Task: estimate the HISS result for the v_Ga–S_N pair in GaN (gallium mononitride) (net spin 3 μB at charge +1 and 2 μB at charge 0, in a metastable form at charge 0) (remark: the spin is unsure; such barriers missed their lab check, and real ones can be far lower).
Answer: Eb (Marcus), electron capture, q = +1 1.08 eV, classical h⁺ capture barrier (CCD curve crossing, q_initial = 0) 0.35 eV and Marcus barrier for hole capture in charge state 0 0.29 eV

Task: estimate the DFT-r2SCAN result for near-interfacial O_i defect in an a-HfO2/a-InGaZn4O7 stack (1.0 Å into the amorphous InGaZn4O7 from interface 2, bonded to 2 O at charge +2, bonded to 2 Hf + 1 Zn at charge -2, Fermi level at the VBM of amorphous InGaZn4O7, against O2 molecules) (remark: one site in one model; not converged with the cell's size; its depth differs with its charge; not checked against measurements).
Answer: formation energy for a defect charge of -1 1.97 eV

Task: estimate the PBEsol ΔSCF on r²SCAN+rVV10 geometries result for a surface Hf atom (bonded to 6 O; 0.9 Å below the adsorbate-free surface's top heavy atom) beside reacted HCOOH (split into CHO2 (on Hf) and H (on O)) on HfO2(001) (monoclinic, clean surface) (coverage 0.95 per nm²) (remark: its lab check passed, but had no case like this; the surface is metastable, as it has a lower form; its calibration, in a metal, may not carry over; other products may be lower; less sure for a transition metal in a compound).
Answer: Hf 4f7/2 binding energy (referenced to the vacuum level of the adsorbate-free surface, calibrated to one measured line) 21.80 eV

Q: What does rev-vdW-DF2 give for Cl on S's site beside Cl on S's site in the same plane in free-standing monolayer 2H-MoS2 (remark: not checked against measurements)?
A: The Eb (neutral pair from neutral constituents, isolated defects minus complex) is 0.28 eV.

Task: estimate the ωB97M-V/C-PCM//B3LYP-D4 result for the aqueous cleavage of the Si-O bond of Si(CH=CH2)(CH3)2-OSiH3 (a cluster model of a silylated oxide or low-k film) by HF with H3O⁺ (3 further explicit waters, etchant at 1 mol/L, its parts already together, direct path with no adduct) (remark: this method missed its lab check).
Answer: free energy of the pre-reaction complex with respect to the isolated reactants at 25 °C 29.9 kJ/mol, free energy of activation for Si–F bond formation with Si–O bond cleavage and 3 hydrogen transfers at 25 °C, measured from the isolated reactants 83.0 kJ/mol and product-complex free energy at 25 °C, referenced to the free reactants 16.1 kJ/mol

Q: What does r²SCAN ΔSCF on HSE06 geometries give for an added C atom (bonded to 3 C at 1.41 to 1.55 Å; 0.9 Å into the 4H-SiC from the interface) at interstitial C (charge 0; 0.9 Å into the 4H-SiC from the interface) in a stack of SiO2 on 4H-SiC(1-100) (remark: atoms' shifts narrowly missed their lab check; one small model of the interface; includes a wider rearrangement of the stack; atoms move off their sites)?
A: The C 1s core-level shift (CLS) referenced to the average binding energy inside the 4H-SiC with the defect absent is 2.35 eV.

Task: estimate the r²SCAN ΔSCF on r²SCAN+rVV10 geometries result for a Cl atom (bonded to Al and 2 Ru of the surface) of reacted TaCl5 (split into Cl4Ta (on Al and Ru) and Cl (on Al and Ru)) on bare RuAl (110) substrate (coverage 1.00 per nm²) (remark: not checked against measurements; other products may be lower).
Answer: ΔEB(Cl 2p3/2) + Φ(adsorbate-free surface), relative to the average over 5 Cl bonded to Ta in gaseous TaCl5 -2.33 eV, initial-state part of the Cl 2p3/2 shift (relative to Cl bonded to Ta in gaseous TaCl5, a mean over 5 such atoms, after adding the adsorbate-free surface's work function) 0.32 eV and final-state (screening) part of the Cl 2p3/2 shift (relative to Cl bonded to Ta in gaseous TaCl5, a mean over 5 such atoms, after adding the adsorbate-free surface's work function) -2.65 eV

Task: estimate the transition-state theory with Eckart tunneling on PBE0-D3(BJ)//ωB97X-D3(BJ) result for InCl3 + PH3 → In(PH2)Cl2 + HCl (gas-phase protonolysis) (remark: the same calculation in ωB97M-V missed its lab check on rates).
Answer: log10 k_HPL at 100 °C (k in cm³/molecule/s) -18.5, log10 k_HPL at 200 °C (k in cm³/molecule/s) -17.4, log10 k_HPL at 300 °C (k in cm³/molecule/s) -16.6 and log10 k_HPL at 400 °C (k in cm³/molecule/s) -16.0

Q: What does RPBE//r²SCAN+rVV10 give for the reaction SrI2* → Sr vacancy + SrI2(g) at a top Sr atom (originally bonded to 7 F) on (111) surface of SrF2 (1.29 nm² cell) (remark: not checked against measurements; a state may be metastable)?
A: The etch product desorption energy is 4.15 eV.

Task: estimate the DFT-r2SCAN result for an O atom (bonded to 4 In at 2.12 to 2.42 Å) in a-In2O3 (defect-free, quenched sample 6) (remark: such values missed their lab check; a learned potential made the glass).
Answer: C_Q(¹⁷O) 1.67 MHz and electric-field-gradient (EFG) asymmetry η 0.24

Task: estimate the DFT-r2SCAN result for a Ge_Zr center in orthorhombic lead(II) zirconate.
Answer: nearest-neighbor Ge-O distance (charge state +4) 1.80 angstrom, off-center distance of the Ge dopant, charge state +4 0.22 angstrom, nearest-neighbor Ge-O distance (charge state 0) 1.89 angstrom, off-center distance of the Ge dopant, charge state 0 0.06 angstrom, nearest-neighbor Ge-O distance (charge state -2) 2.02 angstrom and off-center distance of the Ge dopant, charge state -2 0.28 angstrom

Q: What does DFT-HSE06 give for a C dangling bond (backed by three Si) with added SH near the interface of Al2O3 on 4H-SiC(0001) (1.1 Å into the 4H-SiC from interface 2, the C face, (000-1), of 4H-SiC against Al2O3) (remark: one site in one model; the site was built around H, so may be tight; a lower structure may be missing; the passivant also bonds to other atoms; a nearby site is lower; a lower state of another sort isn't counted; its depth differs with its charge; not checked against measurements)?
A: The binding energy with respect to a gas-phase SH radical, positive when bound, with charge q = 0 before and after is -0.15 eV, the binding energy (positive if bound) relative to a free SH radical (Fermi level at the VBM of 4H-SiC) is -0.15 eV and the binding energy (positive if bound) relative to a free SH radical (Fermi level at mid-gap of 4H-SiC) is -0.46 eV.

Q: What does DFT-r2SCAN give for O interstitial in amorphous In-Ga-O (In:Ga = 3:1) (at a site where it rests at charge 0 as a peroxide ion, with O bonded to Ga at 2.04 Å, In at 2.14 Å, and O bonded to In at 2.16 Å, In at 2.32 Å, In at 2.40 Å) (remark: a learned potential made the glass; not checked against measurements, and a related check on crystals missed; a single hole may be bound too weakly; one site in one model; includes a lasting rearrangement of the glass)?
A: The Ec − ε(1-/0) is 0.17 eV and the ε(1-/0) − Ev is 1.15 eV.

Task: estimate the PBE0-D3(BJ)//ωB97X-D3(BJ) result for the metathesis reaction In(CH3)3 + TiCl4 → In(CH3)2Cl + Ti(CH3)Cl3 in the gas phase (remark: not checked against measurements; part of the path wasn't followed, so the barrier may be higher).
Answer: enthalpy of the singlet transition state relative to the separated reactants at 298 K 0.7 kJ/mol

Task: estimate the HSE06 (partly with r²SCAN force constants) + T-matrix result for a P_i center in 4H-carborundum (4H polytype, charge +3) (remark: not checked against measurements; the defect's scattering is probably a little low; a charged defect's resonance can depend on the cell's size; from a small supercell, whose images affect the defect strongly).
Answer: frequency of the lowest phonon-scattering resonance, sharp or broad, determined from scattering phase shifts 7.6 THz

Q: What does r²SCAN-D4/SMD//B3LYP-D4 give for the cleavage of the Si–Si bond in the Si cluster model Si(SiH3)3-SiH3 by aqueous OH⁻ (3 further explicit waters, etchant at 1 mol/L, associative path) (remark: this method missed its lab check; the change with temperature is unreliable)?
A: The base-10 logarithm of the per-bond Eyring rate in s⁻¹ at 80 °C and an etchant concentration of 1 mol L⁻¹ is 3.3.

Q: What does DFT-r2SCAN give for an O atom (bonded to 3 In; 2.12 Å from the defect) at interstitial H (charge +1; as a hydroxyl; nearest metals Zn at 2.4 Å, In at 2.6 Å, In at 2.8 Å, In at 2.8 Å and In at 3.4 Å) in amorphous InZnO_x (In/Zn = 2/1) (remark: not checked against measurements; a learned potential made the glass; includes a lasting rearrangement of the glass; without the cell's charged background, about 0.2 eV higher per unit of positive charge; with the core hole its sign may differ)?
A: The initial-state oxygen 1s core-electron binding energy minus its mean value in the film without defects is 0.10 eV and the initial-state chemical shift of the O 1s XPS binding energy from the same atom's defect-free value is 0.15 eV.

Q: What does ωB97M-V/SMD//B3LYP-D4 give for hydrolysis of the Si–Ge bond in the SiGe cluster model SiF3-Ge(SiH3)3 by H2O in aqueous solution (3 further explicit waters, in pure water, associative path) (remark: this method missed its lab check)?
A: The free energy of the pre-reaction complex with respect to the isolated reactants at 25 °C is 19.4 kJ/mol, the G_rel of the Si–O bond-forming, H-transfer transition state TS1 (25 °C, zero at separated reactants) is 52.0 kJ/mol, the free-energy difference at 25 °C (first intermediate, an adduct, minus separated reactants) is 9.1 kJ/mol, the Gibbs energy of the Si–Ge cleavage transition state (TS2) at 25 °C measured from the reactants at infinite separation is 54.5 kJ/mol, the Gibbs energy of the 2nd intermediate with respect to the infinitely separated reactants at 25 °C (bond ruptured, new group attached to the centre) is 41.1 kJ/mol and the product-complex free energy at 25 °C, referenced to the free reactants is -60.5 kJ/mol.

Task: estimate the RPBE on r²SCAN geometries result for Cu diffusion via vacancies in orthorhombic RhSi (rhodium monosilicide) (space group Pnma) (on Rh's site, paired with a vacancy of Rh, axes b < a < c) (remark: not checked against measurements).
Answer: impurity–vacancy binding energy (positive if attractive) 0.38 eV

Task: estimate the rev-vdW-DF2 result for Al(Me-amd)(CH3)2 adsorbed on Al-terminated θ-CuAl2(001) (Me-amd: N,N'-dimethylacetamidinate) (remark: this method missed its lab check on binding energies; some starts fell apart, so it may be short-lived).
Answer: adsorption free energy in the harmonic approximation at 200 °C and 10 Pa -0.08 eV and adsorption free energy in the harmonic approximation at 300 °C and 10 Pa 0.27 eV

Q: What does DFT-PBEsol give for Mo at the coincidence-site-lattice interface Cu(111)/bcc Ta(110) (one solute atom per 0.78 nm², matched at 14:10 surface cells, rotated by 10.2°, Ta strained by 3.1% and -2.7%) (remark: not checked against measurements; an idealized interface, with no sites tried inside the Ta)?
A: The segregation energy at the most stable site, relative to a substitutional site in bulk Cu (negative = favorable segregation) is -1.13 eV.

Q: What does dielectric-dependent r²SCAN hybrid on r²SCAN geometries give for Rh_Si at the vacancy-type Frank partial in cubic Si (elemental silicon) (space group Fd-3m) (Burgers vector 1/3⟨111⟩, line along ⟨110⟩, fault plane (111), core structure: 5/7 ring, with every atom fourfold, one defect per 15.4 Å of line) (remark: the same calculation in r2SCAN missed its lab check)?
A: The defect–dislocation interaction energy at EF = Eg/2 above the VBM, attraction counted as positive, charge 0 at the core and +1 in bulk is 1.51 eV.

Q: What does DFT-r2SCAN give for Bi on Se's site in MgZn7Se8 (space group F-43m) (an ordered alloy, on the 16e site with 4 Zn neighbours at a mean 2.47 Å) (remark: this charge state isn't settled)?
A: The nearest-neighbor Bi-Zn distance (charge state +2) is 2.90 angstrom and the off-center distance of the Bi dopant, charge state +2 is 0.03 angstrom.

Task: estimate the rev-vdW-DF2 result for the reaction 6 AlH3(N(CH3)3)(g) + 2 WOF4(g) → W(s) + WO2F2(g) + 6 AlF(g) + 6 N(CH3)3(g) + 9 H2(g) (remark: this method missed its lab check, putting depositions too far uphill).
Answer: ZPE-uncorrected reaction energy (electronic energies only) 3.83 eV, ΔG_rxn (200 °C, each gas at 1 bar) -5.71 eV, ΔG_rxn (300 °C, each gas at 1 bar) -7.56 eV and ΔG_rxn (400 °C, each gas at 1 bar) -9.41 eV

Q: What does transition-state theory on r²SCAN+rVV10 give for Bi/Pt(100), single adatom at a close-packed step (remark: this method missed its lab check on barriers; the program warned about an electronic state)?
A: The rate constant k(25 °C) per path for hops along the step's lower edge is 3100 s⁻¹, the rate constant k(100 °C) per path for hops along the step's lower edge is 180000 s⁻¹, the rate constant k(250 °C) per path for hops along the step's lower edge is 1.9e+07 s⁻¹ and the rate constant k(400 °C) per path for hops along the step's lower edge is 2.6e+08 s⁻¹.

Q: What does PBEsol on rescaled r²SCAN geometries give for an unsupported nanowire of diameter 1.49 nm with its axis along [10-10], made of hexagonal WC (tungsten monocarbide) (space group P-6m2) (84 atoms per repeat, as W42C42) (remark: not checked against measurements)?
A: The E − E_bulk per atom at 0 K is 0.809 eV per atom and the effective surface energy γ_eff at 0 K (excess energy per nominal area) is 4.65 J m-2.

Task: estimate the r²SCAN+rVV10 result for the band of the skeletal bend at N bonded to two C and Hf (mixed with the skeletal bend at Hf bonded to three N and two O; the 2nd highest in wavenumber of 3 such; 2 modes per cell) at the reacting site after the step O-H* + Hf(NEt2)4 → O-Hf(NEt2)3* + HNEt2 on α-cristobalite SiO2(101) with 4.9 single silanols per nm² (1.6 nm² cell) (remark: such values missed their lab check in r2SCAN+rVV10; the product may have lower forms; less sure, as it couples to atoms that were held).
Answer: harmonic wavenumber of the lowest mode in the band 477 1/cm and highest harmonic frequency in the band 499 1/cm

Task: estimate the rev-vdW-DF2 result for hydrogen loss from adsorbed CH2CCH (CH2CCH* → CHCCH* + H*) on the Mo/Si-terminated (110) slab of tetragonal MoSi2 (remark: not checked against measurements).
Answer: reaction energy E_rxn, non-interacting separate adsorbates 0.28 eV

Task: estimate the DFT-HSE06 result for Be on Ga's site next to Zr on Ga's site in beta-Ga2O3 (space group C2/m) (in its lowest form at each charge) (remark: the supercell may bias an open shell's anisotropy; not checked against measurements).
Answer: biaxial strain coefficient of the formation energy ((001) plane, tensile strain positive) in charge state +1, Fermi energy at the valence-band maximum -3 meV/% and formation energy strain slope, uniaxial tension ∥ [100], q = +1, EF − E_VBM = 0 1 meV/%

Q: What does RPBE give for a single Mn atom adsorbed on Ag(100) (remark: the same calculation in r2SCAN+rVV10 missed its lab check on metal adatoms)?
A: The adatom adsorption energy, E_ads = E(slab+atom) − E(slab) − E(atom) is -1.707 eV.

Q: What does DFT-r2SCAN give for Si diffusion along the Σ13 (510)[001] symmetric tilt grain boundary in fcc Al (remark: this method missed its lab check; may depend on the cell's width)?
A: The Si interstitial(cy) migration barrier along [001] is 0.27 eV.

Q: What does optB88-vdW on rev-vdW-DF2 geometries give for an ordered monolayer of the amine C10H6F17N (R-NH2 → RNH2*, R = 1H,1H,2H,2H-perfluorodecyl) on theta-TaN(0001) terminated by Ta (3.84 molecules per nm², 2 per cell) (remark: not checked against measurements; the uncoated surface has a lower, rebuilt form)?
A: The SAM formation energy per molecule vs the unfunctionalized surface and gas-phase precursor (negative if exothermic) is -2.36 eV.